Simulation summary

trigonal BGaP2 in P3m1, #156 was studied in HSEsol, where its volume per atom equals 15 A^3/atom.